DFT results

ordered Si₀.₂₅Ge₀.₇₅ (P3m1), +1.5% isotropic strain within the (0001) plane by DFT-r2SCAN → volume 23 Å³ per atom
Cs2AgBiCl6 double perovskite (Fm-3m), -3.6% biaxial strain in the (111) plane, other dimensions held by DFT-r2SCAN → mean distance to the nearest neighbour 2.829 Å, shortest distance from Cl to its first shell of neighbours 2.608 Å, longest distance from Cl to its first shell of neighbours 2.666 Å
selenium (Se) (P3₁21), +2% [0001] uniaxial strain, lateral dimensions fixed by PBE+D3(BJ) → mean distance to the nearest neighbour 2.450 Å, shortest distance from Se to its first shell of neighbours 2.450 Å, longest distance from Se to its first shell of neighbours 2.450 Å
yttrium aluminum silicide YAl₂Si₂ (P3̄m1), external pressure of 8 GPa by optB88-vdW → density of states at the Fermi level 0.316 states/eV per atom
strontium cobalt manganese oxide Sr₂CoMnO₅ (Ima2) by DFT-r2SCAN → largest spin moment on one atom 3.690 μB
Cd₃SSeTe (P3m1) by DFT-r2SCAN → calculated band gap 0.3 eV
ScNaH₂F₂ (R3m) by vdW-DF-cx (remark: doubtful) → hole mass (harmonic mean over directions) 2.422 m_e
Hf3Zr2C5 (R-3m), +1% uniaxial strain along [0001] by SCAN → density of states within about 0.2 eV of the Fermi level 0.129 states/eV per atom
Mn-Fe-Ni compound MnFe₃Ni₁₂ (P4/mmm), -0.8% isotropic strain within the (001) plane by DFT-PBEsol → magnetic moment 1.2 μB per atom
orthorhombic ZnSiN2 (Pna21), -1% uniaxial strain along [001] by PET-MAD-S 1.6 (machine-learned potential) → volume 10 Å³ per atom
tantalum niobium phosphide TaNb₅P₆ (Imm2), (010) in-plane biaxial strain of +2.4%, no out-of-plane cell relaxation by DFT-r2SCAN → calculated band gap 0.0 eV
Ru-Fe-In compound RuFeIn₂ (P4/mmm), external pressure of 6 GPa by DFT-PBE → lattice constant a 3.207 Å, lattice constant c 6.168 Å, density 10.12 g/cm³, mean distance to the nearest neighbour 2.738 Å, mean distance from the In site to its 14 nearest neighbours 2.924 Å
BeLa2Sb2Te (P-6m2), at 6 GPa by HSE06@PBE → calculated band gap 0.7 eV
wolframite indium tantalate by DFT-PBE → calculated band gap 3.6 eV
thorium germanide Th₃Ge₂ (P4/mbm) by DFT-PBEsol → density of states within about 0.2 eV of the Fermi level 0.834 states/eV per atom
BaO₆BrCl (Cc), +1.6% isotropic strain within the (010) plane by DFT-PBEsol → energy relative to the unstrained cell 1.041 meV/atom, mean in-plane stress, positive in tension 0.698 GPa
VTiCN (P4/mmm) by DFT-PBEsol (remark: doubtful: it includes the strain energy of another functional's geometry) → formation energy -1.1 eV per atom
cubic lead titanate by DFT-PBE → lowest optical phonon at the zone centre (negative if imaginary) -183.6 cm⁻¹, mean electronic relative permittivity 8.545, long-wavelength refractive index (mean over directions) 2.923, birefringence (extraordinary less ordinary index) 0.000; vs observed: PbTiO3 (P4mm): electronic permittivity = 7 (300 K); PbTiO3 (tetragonal, P4mm): refractive index = 2.75 (at 589 nm)
Sb₂RuCoO₆ (P4mm), external pressure of 4 GPa by DFT (LDA) → volume 11 Å³ per atom
platinum palladium silicide PtPdSi (F4̄3m) by PET-OMat-S (machine-learned potential) → lowest optical phonon at the zone centre (negative if imaginary) 169.7 cm⁻¹
rock-salt indium nitride (Fm3̄m) by DFT (LDA) → bulk modulus 194 GPa; vs observed: bulk modulus = 170 GPa (rocksalt)
HfSSe (P3m1), (0001) in-plane biaxial strain of +1.5%, no out-of-plane cell relaxation by DFT (LDA) → lowest optical phonon at the zone centre (negative if imaginary) 109.4 cm⁻¹
yttrium orthoaluminate (YAlO₃) (R3̄) by DFT-r2SCAN → calculated smallest direct gap 5.491 eV
K2Cd2PSb (P3m1) by PET-MAD-S 1.6 (machine-learned potential) → formation energy -0.4 eV per atom